distorted trirutile CrTa2O6; r2SCAN+U; field gradient Vzz (Cr): 6.48 ×10²¹ V/m²; field gradient's asymmetry (Cr): 0.69; quadrupole coupling size (Cr): 23.5 MHz; highest NQR line (Cr): 12.7 MHz; field gradient Vzz (Ta): 11.5 ×10²¹ V/m²; field gradient's asymmetry (Ta): 0.28
triclinic C18H22CuN4O8S2 in P-1, #2; r2SCAN+rVV10; field gradient Vzz (Cu): -2.68 ×10²¹ V/m²; field gradient's asymmetry (Cu): 0.53; quadrupole coupling size (Cu): 14.3 MHz; highest NQR line (Cu): 7.46 MHz; field gradient Vzz (S): 0.78 ×10²¹ V/m²; field gradient's asymmetry (S): 0.28
tetragonal SrMgGa3 in I-4m2, #119; r2SCAN; field gradient Vzz (Sr): 3.10 ×10²¹ V/m²; field gradient's asymmetry (Sr): 0.00; quadrupole coupling size (Sr): 22.9 MHz; highest NQR line (Sr): 3.81 MHz; field gradient Vzz (Mg): -1.41 ×10²¹ V/m²; field gradient's asymmetry (Mg): 0.00
monoclinic Ba2SnBiP in P21/m, #11; r2SCAN+rVV10; field gradient Vzz (P): 6.49 ×10²¹ V/m²; field gradient's asymmetry (P): 0.01
trigonal Rb3CaMn2Cl9 in P-3m1, #164; r2SCAN+U+rVV10; field gradient Vzz (Ca): -0.22 ×10²¹ V/m²; field gradient's asymmetry (Ca): 0.00; quadrupole coupling size (Ca): 0.215 MHz; highest NQR line (Ca): 0.046 MHz; field gradient Vzz (Mn): 0.098 ×10²¹ V/m²; field gradient's asymmetry (Mn): 0.00
CuZnF6 in R-3; r2SCAN; field gradient Vzz (Cu): -0.19 ×10²¹ V/m²; field gradient's asymmetry (Cu): 0.00; quadrupole coupling size (Cu): 1.02 MHz; highest NQR line (Cu): 0.510 MHz; field gradient Vzz (Zn): -0.73 ×10²¹ V/m²; field gradient's asymmetry (Zn): 0.00
trigonal TlSrIO6 in P312, #149; r2SCAN; field gradient Vzz (I): 1.48 ×10²¹ V/m²; field gradient's asymmetry (I): 0.00; quadrupole coupling size (I): 24.6 MHz; highest NQR line (I): 7.38 MHz; field gradient Vzz (O): 13.8 ×10²¹ V/m²; field gradient's asymmetry (O): 0.58
orthorhombic GdBi3V4O16 in C222, #21; r2SCAN; field gradient Vzz (Gd): 6.24 ×10²¹ V/m²; field gradient's asymmetry (Gd): 0.21; quadrupole coupling size (Gd): 192 MHz; highest NQR line (Gd): 96.6 MHz
orthorhombic GaTaO4 in Pbcn, #60; r2SCAN; field gradient Vzz (Ga): -1.96 ×10²¹ V/m²; field gradient's asymmetry (Ga): 0.73; quadrupole coupling size (Ga): 8.09 MHz; highest NQR line (Ga): 4.39 MHz; field gradient Vzz (Ta): -8.67 ×10²¹ V/m²; field gradient's asymmetry (Ta): 0.58
rhombohedral K2AgGa3F12 in R-3m, #166; r2SCAN; field gradient Vzz (K): -0.60 ×10²¹ V/m²; field gradient's asymmetry (K): 0.00; quadrupole coupling size (K): 0.880 MHz; highest NQR line (K): 0.440 MHz; field gradient Vzz (Ag): 7.48 ×10²¹ V/m²; field gradient's asymmetry (Ag): 0.00
orthorhombic ScTiP in Pnma, #62; r2SCAN; field gradient Vzz (Sc): -1.23 ×10²¹ V/m²; field gradient's asymmetry (Sc): 0.54; quadrupole coupling size (Sc): 6.54 MHz; highest NQR line (Sc): 1.36 MHz; field gradient Vzz (Ti): 1.06 ×10²¹ V/m²; field gradient's asymmetry (Ti): 0.60
cubic Ac4AlTe3 in Pm-3m, #221; r2SCAN+rVV10; field gradient Vzz (Al): 0.00 ×10²¹ V/m²; field gradient Vzz (Te): 5.80 ×10²¹ V/m²; field gradient's asymmetry (Te): 0.00
tetragonal ordered FeGa0.5Al0.5 in I4/mmm, #139; r2SCAN; field gradient Vzz (Fe): -3.16 ×10²¹ V/m²; field gradient's asymmetry (Fe): 0.00; field gradient Vzz (Ga): 0.36 ×10²¹ V/m²; field gradient's asymmetry (Ga): 0.00; quadrupole coupling size (Ga): 1.49 MHz; highest NQR line (Ga): 0.747 MHz
tetragonal ScZrFeNi in P4mm, #99; r2SCAN; field gradient Vzz (Sc): -0.14 ×10²¹ V/m²; field gradient's asymmetry (Sc): 0.00; quadrupole coupling size (Sc): 0.722 MHz; highest NQR line (Sc): 0.155 MHz; field gradient Vzz (Zr): 2.62 ×10²¹ V/m²; field gradient's asymmetry (Zr): 0.00
V5WRu4 in P4/mmm; r2SCAN; field gradient Vzz (W): 16.3 ×10²¹ V/m²; field gradient's asymmetry (W): 0.00
orthorhombic Ca5Mg2Ga2 in Cmce, #64; r2SCAN; field gradient Vzz (Mg): -0.51 ×10²¹ V/m²; field gradient's asymmetry (Mg): 0.44; quadrupole coupling size (Mg): 2.46 MHz; highest NQR line (Mg): 0.713 MHz; field gradient Vzz (Ga): -7.71 ×10²¹ V/m²; field gradient's asymmetry (Ga): 0.21